MAX-phase V2GaC, (10-10) facet; the study of adsorption in HSE06 (starting from r2SCAN's structures); Ead of Cl using HSE06 -1.49 eV
Ni4GeB [C2/c], (010) facet; the study of adsorption in HSE06 (starting from r2SCAN's structures); Ead of Cl using HSE06 -1.026 eV
AuAsTe [C2/m], (100) facet; the study of adsorption in HSE06 (starting from r2SCAN+rVV10's structures); Ead of Cl using HSE06 0.76 eV
Y2Al3Si [Pmm2], (111) facet; the study of adsorption in HSE06 (starting from r2SCAN's structures); Ead of Cl using HSE06 -2.03 eV
Ti4SnN2 [Cmcm], (130) facet; the study of adsorption in HSE06 (starting from r2SCAN's structures); Ead of Cl using HSE06 -2.522 eV
Y2Ni2In [Cmmm], (010) facet, slab: large; the study of adsorption in HSE06 (starting from r2SCAN's structures); Ead of Cl using HSE06 -2.62 eV; adsorption energy E_ads of OH calculated with the HSE06 hybrid functional -1.81 eV; HSE06 adsorption energy of Cl relative to that of OH -0.801 eV
Ti3Ni4Sb4 [I-42m], (102) surface; the study of adsorption in HSE06 (starting from r2SCAN's structures); Ead of Cl using HSE06 -2.50 eV